Calculated properties

Cd4Hg2S3Te3 in Cm
functional: HISS
electron effective mass m*: 0.12 m₀

SrSnSeTe in Pmm2, orthorhombic
functional: LAK
electron effective mass m*: 0.33 m₀

Be$_2$Zn$_3$Se$_3$TeS in Cm, monoclinic
functional: DFT-r2SCAN
electron effective mass m*: 0.19 m₀

ordered Sc$_{0.5}$In$_{0.5}$N in P2/m, monoclinic
functional: DFT-HSE06
electron effective mass m*: 0.35 m₀

Na$_3$VS$_3$Se in R3m, rhombohedral
functional: DFT-r2SCAN
electron effective mass m*: 3.06 m₀

Ge₄SSeTe₂ in R3m, #160
functional: DFT-r2SCAN
electron effective mass m*: 0.25 m₀

GaBNAs in Amm2, orthorhombic
functional: r²SCAN+D3(BJ)
electron effective mass m*: 0.58 m₀

NaLi2AsBr6 in R-3
functional: DFT-r2SCAN
remark: doubtful
electron effective mass m*: 2.54 m₀